| crystal | space group | case | method | result |
|---|---|---|---|---|
| InSb$_{2}$Te | R$\bar{3}$m, #166 | wavelength: 532, thickness: 10 | PBE | least plasma energy over polarisations 8.04 eV; width of the clear window above the lowest plasmon 0.00 eV; reflectance at 532 nm 91 %; plasmonic quality −ε1/ε2 at 532 nm 4.21; lightness L* 97; redness a* 1 |
| RbB2F7 | P-421m | - | r²SCAN+rVV10 | calculated band gap 9.2 eV |
| Bi$_{2}$NiTiO$_{6}$ | R3, #146 | - | r²SCAN+U, at 0 K, by one route | spontaneous polarisation 100.1 μC/cm² |
| Ba$_{2}$MgSi | P4/nmm, #129 | - | PBE | volume 37 Å³ per atom |
| Ba$_{2}$LaSbO$_{6}$ | R$\bar{3}$, #148 | - | PBEsol, of the electrons alone, at long wavelengths | refractive index 2.100; birefringence 0.029 |
| RbGaO$_{2}$ | I$\bar{4}$2d, #122 | - | HSE06 | calculated least direct gap 4.89 eV |
| trirutile magnesium bismuthate | - | temperature: 300 | Boltzmann equation in PET-MAD, on a structure that the potential relaxed and DFT didn't | mean lattice thermal conductivity at 300 K by the Boltzmann equation in a learned potential 12.49 W/(m K); lattice thermal conductivity in its best direction at 300 K by the Boltzmann equation in a learned potential 13.44 W/(m K); lattice thermal conductivity in its worst direction at 300 K by the Boltzmann equation in a learned potential 10.58 W/(m K); ratio of the best direction's lattice thermal conductivity to the worst's at 300 K by the Boltzmann equation in a learned potential 1.27; mean lattice thermal conductivity with one isotope of each element at 300 K by the Boltzmann equation in a learned potential 12.53 W/(m K); mean width of the phonons, as a share of their frequency, at 300 K by the Boltzmann equation in a learned potential 1.3 % |
| K$_{2}$CuP | Cmcm, #63 | - | r2SCAN | binding energy of a hydrogen-like donor 78.35 meV; orbital radius of a hydrogen-like donor 9.3 Å; static permittivity that screens a point charge 10.1 |